Computed values

With LAK on r2SCAN geometries, we obtain for an O atom (neighbours Zn at 1.90 Å (which has 4 O), In at 2.03 Å (4 O), In at 2.05 Å (5 O); 2.44 Å from the defect) at an O vacancy (charge +1; the missing O was bonded to 3 In; nearest metals In at 2.2 Å, In at 2.3 Å, In at 3.0 Å, Zn at 3.2 Å and In at 3.7 Å) in amorphous InGaZnO4 of low density (4.75 g/cm³) (remark: a learned potential made the glass; this form is never the stable one in HSE06) a s-orbital spin population in the atom's PAW sphere of 0.009 electrons and an α minus β p-electron population in the atom's PAW sphere of 0.044 electrons.